Computed values

We ran r²SCAN on RhIrO4 (I41md) and found that its ε″ (interband, 0.5 eV) is 26, its ε″ (interband, 0.75 eV) is 11, its ε″ (interband, 1 eV) is 9.3, its ε″ (interband, 1.25 eV) is 6.7, its ε″ (interband, 1.5 eV) is 6.1 and its ε″ (interband, 2 eV) is 3.9.
We ran r²SCAN on Ta2Nb2In (C2/m) and found that its ε″ (interband, 3 eV) is 18 and its ε″ (interband, 5 eV) is 14.